{"formula": "extra C atom at an interstitial site near the SiO2/Si3N4 interface", "case": "1.3 Å into the amorphous SiO2 from interface 2, bonded to 1 N + 1 O + 1 Si at charge +2, bonded to 1 O + 2 Si at charge -2", "xc": "HSE", "remark": "one site in one model; the defect moves or rebonds away from this site; this method missed its lab check; includes rebonding", "optical (vertical) transition level ε_opt(-1→0) with respect to the valence band maximum of amorphous Si3N4 [eV]": 0.23, "E_relax after vertical transition (-1 → 0) [eV]": 2.45, "ΔQ (0/-1) [amu^½ Å]": 7.0}